DFT results

ordered Sn1.5Si1.5N4 [P-6], Bi(Si) center, substitution level 1/6 by HSE -> theoretical gap between filled and empty levels 0.000 eV
Nb5Si3 [Fmmm], Hf(Nb) center (4-fold site), substitution level 1/20 by GGA-PBEsol -> substitution energy -0.05 eV
InScO [R-3m], (10-11) face, t_film = 8.9 Å by r²SCAN -> mean distance to the nearest neighbour 2.309 Å, distance between the film's outermost nuclei 7.595 Å, shortest distance between two atoms 2.020 Å
perovskite InBiO3 [Pna21], (100) face, t_film = 11.9 Å by r²SCAN -> ionization energy 6.26 eV
GaAgSc [Immm] by SevenNet-0 (machine-learned potential) -> volume 18.9 Å³/atom
Ga2PdIr2FeTi2 [P-4m2] by r²SCAN -> lattice constant a 4.073 Å, lattice constant c 6.700 Å, density 11.68 g/cm³, mean distance to the nearest neighbour 2.605 Å, mean distance from Ga to its 14 nearest neighbours 2.808 Å
pyrite-type PdN2 [Pa-3], neutral Pd vacancy, 48-atom cell by r²SCAN -> mean outward shift of the defect site's first shell of neighbours 0.097 Å, largest shift of a host atom 0.106 Å
Zr3TiSe8 [R-3m] by rVV10 -> elastic constant C33 39.30 GPa, elastic constant C44 2.78 GPa, Poisson's ratio (Hill average) 0.320